Calculated properties

We ran scalar-relativistic Hartree-Fock on the isolated neutral B–B diatomic system (lowest state found, E(AB) − E(A) − E(B)) (remark: not checked against measurements) and found that its interaction energy (0.05 Å apart) is 5362.3 eV, its interaction energy (0.07 Å apart) is 3460.0 eV, its interaction energy (0.1 Å apart) is 2113.0 eV, its interaction energy (0.125 Å apart) is 1521.8 eV, its interaction energy (0.15 Å apart) is 1144.4 eV and its interaction energy (0.2 Å apart) is 695.9 eV.
We ran DD-r2SCAN on Ta_Hf in orthorhombic HfO2 (space group Pca21, no. 29) (M_tot = 1 μ_B at q = -4, M_tot = 0 μ_B at q = -5) (remark: an unsure charge correction; such values missed their lab check) and found that its emission width at 0 K (hole capture at charge -5) is 0.45 eV.
When the reaction Ru(dmpd)2 → C14H21Ru* + H* (by C-H scission; Ru(dmpd)2 = bis(2,4-dimethylpentadienyl)ruthenium) on clean W(110) surface (1.13 nm² surface unit cell) is calculated with optB88-vdW//r2SCAN+rVV10 (remark: not checked against measurements), the reaction energy (from the separated reactants to the adsorbed products, with the surface annealed) is -4.66 eV.
We ran ωB97M-V//ωB97X-D3(BJ) on the gas-phase ion-pair formation e⁻ + GaMe3(OH2) → GaMe3⁻ + H2O⁺ + e⁻ (remark: not checked against measurements) and found that its thermochemical threshold energy at 0 K is 13.06 eV.
When the reaction W(CO)6 → W(CO)5* + CO at a full inhibitor layer of (dimethylamino)trimethylsilane (bound by SiMe3(NMe2) + H* → SiC3H9* + C2H7N; 2.8 per nm²), less one molecule per cell, on a-SiO2 slab with 4.1 surface OH per nm² (1.45 nm² periodic slab, gas held at 10 Pa) is calculated with transition-state theory on ωB97M-V//r2SCAN+rVV10 (remark: not checked against measurements; one patch of a glass that a learned potential made; the slab has a lower form; with estimated vibrations), the Arrhenius activation energy of the reaction from the adsorbed state (250 °C) is 1.54 eV, the log10 of the rate constant of the reaction from the adsorbed state in s⁻¹ (250 °C) is -2.7, the log10 of the reverse rate constant in s⁻¹ (250 °C) is 7.4, the Arrhenius activation energy of desorption of the gaseous product (250 °C) is 0.09 eV, the log10 of the rate constant of desorption of the gaseous product in s⁻¹ (250 °C) is 12.8 and the log10 of the reaction probability per collision (250 °C) is -13.9.
We ran r2SCAN+rVV10 on one Xe atom in organosilicate glass (SiCOH) with CH3/Si = 1 (Si22C22O33H66 model) (most stable site in a single supercell, center 2.66 Å from the nearest unperturbed host atom, shortest guest–host distance d(Xe–H) = 2.84 Å) (remark: not checked against measurements; the glass is a bond-switching model) and found that its solution energy (from the free gas, negative if bound) is -0.15 eV and its zero-point correction to the solution energy is 0.01 eV.
We ran r2SCAN+rVV10//rev-vdW-DF2 on the elementary step WO2F* + * → WO2* + F* on tetragonal WSi2(112) with Si termination (remark: this method puts whole depositions too far uphill; the surface itself rearranges) and found that its reaction energy (each species adsorbed separately) is -0.55 eV.
When an In atom (neighbours O at 2.03, 2.10, 2.12, 2.15 and 2.21 Å; nearest metal Ga at 2.91 Å; 3.0 Å from the defect) at an O vacancy (charge +1; the missing O was bonded to 3 In and 1 Ga; nearest metals Ga at 2.2 Å, In at 2.3 Å, In at 2.4 Å, In at 2.8 Å and In at 3.0 Å) in reduced-density amorphous InGaZnO4 (ρ = 5.53 g cm⁻³) is calculated with LAK on r2SCAN geometries (remark: a learned potential made the glass; this form is never the stable one in HSE06), the net s spin on the atom (in its PAW sphere) is -0.001 electrons, the net p spin on the atom (in its PAW sphere) is -0.002 electrons and the net d spin on the atom (in its PAW sphere) is 0.000 electrons.